First-principles data

| compound | space group | system | method | remark | result | lab value |
|---|---|---|---|---|---|---|
| TaCr<sub>2</sub> | Fd-3m | - | DFT (r2SCAN) | - | density of states within about 0.2 eV of the Fermi level 0.856 states/eV per atom | - |
| TiP-type HfP | P63/mmc | - | SCAN | - | density of states within about 0.2 eV of the Fermi level 0.248 states/eV per atom | - |
| Sn<sub>2</sub>Cu | C2/c | - | hybrid DFT (HSE06) | - | density of states within about 0.2 eV of the Fermi level 0.351 states/eV per atom | - |
| TaNbRuN<sub>3</sub> | Amm2 | - | vdW-DF3-opt1 | - | density of states within about 0.2 eV of the Fermi level 0.356 states/eV per atom | - |
| Hf<sub>3</sub>ZrCN<sub>3</sub> | Pm-3m | - | DFT (PBEsol) | - | density of states within about 0.2 eV of the Fermi level 0.272 states/eV per atom; shear modulus (Hill average) 182.9 GPa; Young's modulus (Hill average) 450.3 GPa; elastic constant C11 598.0 GPa; elastic constant C12 119.2 GPa; elastic constant C44 152.6 GPa | - |
| Au<sub>8</sub>Sn | I4/mmm | at the lattice parameters of Pt<sub>8</sub>Sn | DFT (PBEsol) | doubtful | density of states within about 0.2 eV of the Fermi level 0.268 states/eV per atom | - |
| Co<sub>2</sub>IrSi<sub>3</sub> | P4/mmm | - | DFT (r2SCAN) | - | density of states within about 0.2 eV of the Fermi level 0.629 states/eV per atom | - |
| AgNi<sub>5</sub> | Pmmm | at the lattice parameters of AgCu<sub>5</sub> | HSEsol | - | density of states within about 0.2 eV of the Fermi level 0.298 states/eV per atom; spin polarisation near the Fermi level -24.95 %; largest spin moment on one atom 0.940 μB | - |
| ordered Sn<sub>0.375</sub>Si<sub>0.125</sub>Ge<sub>0.5</sub> | R3m | - | optB88-vdW | - | density of states within about 0.2 eV of the Fermi level 0.127 states/eV per atom | - |
| MgZr<sub>2</sub>Al | P4/mmm | - | DFT (LDA) | - | density of states within about 0.2 eV of the Fermi level 0.851 states/eV per atom; mean Fermi velocity 3.194 10⁵ m/s | - |
| Ag<sub>2</sub>In | Fd-3m | - | MS-PBEl | - | density of states within about 0.2 eV of the Fermi level 0.331 states/eV per atom | - |
| NbW3CN3 | P-6m2 | - | HSE12 | - | density of states within about 0.2 eV of the Fermi level 0.247 states/eV per atom | - |
| Pt2Mo-type MoNi<sub>2</sub> | - | - | r2SCAN-L | - | density of states within about 0.2 eV of the Fermi level 0.735 states/eV per atom; mean Fermi velocity 3.775 10⁵ m/s | - |
| Mn<sub>2</sub>Sb | P4/nmm | - | DFT (r2SCAN) | not the ground state | density of states within about 0.2 eV of the Fermi level 0.587 states/eV per atom; spin polarisation near the Fermi level -38.56 %; largest spin moment on one atom 4.072 μB | ordered moment = 3.87 μB (Cu2Sb type, for Mn, site M(II)) |
| Rb<sub>2</sub>PdAuF<sub>6</sub> | Fm-3m | - | DFT (r2SCAN) | doubtful: a missing or small moment may come from starting with too little spin, or none | density of states within about 0.2 eV of the Fermi level 0.309 states/eV per atom | - |
| MgYIr<sub>2</sub>Ge<sub>2</sub> | P-3m1 | - | hybrid DFT (HSE06) | - | density of states within about 0.2 eV of the Fermi level 0.332 states/eV per atom; shear modulus (Hill average) 60.86 GPa; Young's modulus (Hill average) 157.3 GPa; elastic constant C11 256.7 GPa; elastic constant C12 106.3 GPa; elastic constant C13 66.08 GPa | - |
| Rh<sub>3</sub>CuTi<sub>4</sub> | P4/mmm | - | MS1 | - | density of states within about 0.2 eV of the Fermi level 1.016 states/eV per atom | - |
| WReS<sub>3</sub>Se | P3m1 | - | r2SCAN+D3(BJ)+SOC | - | density of states within about 0.2 eV of the Fermi level 0.472 states/eV per atom | - |
| cubic Laves phase Be<sub>2</sub>Cu | - | - | DFT (LDA) | - | density of states within about 0.2 eV of the Fermi level 0.147 states/eV per atom | - |
| ordered Hf<sub>0.25</sub>Zr<sub>0.25</sub>Ti<sub>0.5</sub>N | Pmm2 | - | LDA (VWN) | - | density of states within about 0.2 eV of the Fermi level 0.288 states/eV per atom | - |
| MnFe<sub>2</sub>Ni<sub>3</sub> | P4/mmm | - | hybrid DFT (HSE06) | - | density of states within about 0.2 eV of the Fermi level 0.204 states/eV per atom; spin polarisation near the Fermi level 18.62 %; largest spin moment on one atom 4.158 μB | - |
| ordered Ba<sub>0.5</sub>Ca<sub>0.5</sub>IrGe<sub>3</sub> | Amm2 | - | DFT (PBEsol) | - | density of states within about 0.2 eV of the Fermi level 0.375 states/eV per atom | - |
| Co3PtNi2 | P3m1 | - | DFT (r2SCAN) | - | density of states within about 0.2 eV of the Fermi level 0.904 states/eV per atom; spin polarisation near the Fermi level -68.87 %; largest spin moment on one atom 2.036 μB | - |
| YNi<sub>4</sub>Ge | Cmmm | - | OFR2 | - | density of states within about 0.2 eV of the Fermi level 0.657 states/eV per atom | - |